{"formula": "Mg3Zn2Se2Te3", "sg": "R3m", "case": "+2% biaxial strain in the (10-10) plane", "xc": "DFT-PBEsol", "lattice strain perpendicular to the (10-10) planes [%]": -1.818}
{"formula": "delafossite PdCoO2", "sg": "No. 166", "case": "(10-10) biaxial strain, ε = -1.6%", "xc": "DFT (r2SCAN)", "lattice strain perpendicular to the (10-10) planes [%]": 1.339}